| Compound | Space group | Case | Functional | Remark | Result |
|---|---|---|---|---|---|
| Heusler LiAg₂In | Fm3̄m | n-type conduction | r²SCAN + spin-orbit coupling | The undoped crystal's own electrons and holes change the coefficient by 10 μV/K or more up to 10²¹ per cm³ at 300 K, up to 10²¹ at 600 K and up to 10²¹ at 900 K, and the second set's often at heavier doping and lower temperature too. Those values, of which some even have their sign reversed, hang on the overlap, and on giving electrons and holes the same relaxation time. r2SCAN can close a real gap | Seebeck coefficient at 300 K (doping 1e+18 per cm³) 0 μV/K; Seebeck coefficient at 300 K (doping 1e+19 per cm³) 0 μV/K; Seebeck coefficient at 300 K (doping 1e+20 per cm³) 0 μV/K; Seebeck coefficient at 300 K (doping 1e+21 per cm³) 0 μV/K |
| tetragonal F1 Mg1 Sb1 Sr1 | P4/nmm | calculated at 300 K | r2SCAN | - | median free path (heat carriers) 17 nm; median speed (heat carriers) 2.1 km/s; median lifetime (heat carriers) 7.6 ps |
| rhombohedral Ir3 V1 Y2 | R3̄m | - | PBEsol + spin-orbit coupling | - | resistivity rise at 300 K 0.37 % per K; resistivity at 77 K 3.5 μΩ cm; resistivity of 8nm wire along best of three axes at 300 K 27 μΩ cm; current weighted mean free path at 300 K 5.6 nm; Drude lifetime at 300 K 12 fs; electronic thermal conductivity by Wiedemann Franz at 300 K 31 W/(m K) |
| orthorhombic Cs1 Eu1 S4 Si1 | P2₁2₁2₁ | calculated at 300 K | r²SCAN+rVV10 | - | lattice thermal conductivity 0.91 W/(m K); isotopically pure lattice thermal conductivity 0.92 W/(m K); lattice thermal conductivity in 100 nm grains 0.72 W/(m K); lattice thermal diffusivity 0.68 mm²/s; isochoric heat capacity 1.35 MJ/(m³ K); heat capacity weighted anharmonic linewidth percent of frequency 2.3 |